Simulation summary

PBEsol run on TaTi₃Si₃Ge [Pm], +1.2% shear deformation between [100] and [010] finished: ⟨d_NN⟩ = 2.574 angstrom, minimum first-shell coordination distance d_min of Ta = 2.576 angstrom, longest Ta–neighbour distance in the first coordination sphere = 2.944 angstrom
r2SCAN run on SnSe₂O₆ [Pa3̄], +1.5% strain along [001], no Poisson relaxation finished: ⟨d_NN⟩ = 1.751 angstrom, minimum first-shell coordination distance d_min of O = 1.713 angstrom, longest O–neighbour distance in the first coordination sphere = 1.714 angstrom
PBE run on WMoSi4 [C2/m], +2.25% biaxial strain in the (001) plane, other dimensions held finished: ⟨d_NN⟩ = 2.644 angstrom, minimum first-shell coordination distance d_min of W = 2.650 angstrom, longest W–neighbour distance in the first coordination sphere = 2.694 angstrom
r2SCAN run on Hf₂MoN₃ [P3̄m1], same cell size and shape as Ti₂MoN₃ finished: ⟨d_NN⟩ = 2.129 angstrom, average nearest-neighbor distance at the 6-coordinate Hf site = 2.136 angstrom
PBEsol run on PbSiGe₂ [Pmm2], +6.75% shear deformation between [100] and [001] finished: ⟨d_NN⟩ = 2.500 angstrom, minimum first-shell coordination distance d_min of Pb = 2.641 angstrom, longest Pb–neighbour distance in the first coordination sphere = 2.713 angstrom
r2SCAN run on Ti₂CN [Cmmm], +1.5% shear deformation between [100] and [010] finished: ⟨d_NN⟩ = 2.121 angstrom, minimum first-shell coordination distance d_min of Ti = 2.104 angstrom, longest Ti–neighbour distance in the first coordination sphere = 2.190 angstrom
PBEsol run on Nb3CN2 [P-3m1], +2.4% biaxial strain in the (0001) plane, other dimensions held finished: ⟨d_NN⟩ = 2.223 angstrom, minimum first-shell coordination distance d_min of C = 2.220 angstrom, longest C–neighbour distance in the first coordination sphere = 2.220 angstrom
PBE run on PtCu₂ [P3̄m1], same cell size and shape as AuCu₂ finished: ⟨d_NN⟩ = 2.631 angstrom, average nearest-neighbor distance at the 12-coordinate Pt site = 2.754 angstrom